Computed values

AgCu₄Hf (F-43m, #216) by PBEsol => electronic density of states near the Fermi level (within about 0.4 eV) 0.441 states/eV per atom